a-HfO2 with F coverage of 6.7 nm⁻², surface Hf atom (bonded to 3 O and 4 F, and to O of the adsorbate; 2.7 Å below the adsorbate-free surface's top heavy atom) beside intact adsorbed N2O, adsorbate coverage of 0.84 per nm²; PBEsol ΔSCF on r2SCAN+rVV10 geometries (remark: its lab check passed, but had no case like this; one small patch, and a learned potential made the glass; the surface is metastable, as it has a lower form; its calibration, in a metal, may not carry over; less sure for a transition metal in a compound); Hf 4f7/2 core ionization energy (relative to the vacuum level of the surface with no adsorbate, calibrated using one experimental peak) 22.44 eV